DFT results

[PBE+D3(BJ)] TiMoSSe3 in P3m1, No. 156: density of states within about 0.4 eV of the Fermi level = 0.271 states/eV per atom